Mg2Cd4Te3Se3 (No. 1)
functional: vdW-DF-C09
remark: doubtful: it includes the strain energy of another functional's geometry
enthalpy of mixing ΔH_mix from the Cc end members MgCd2Te3 and MgCd2Se3: 7.598 meV atom⁻¹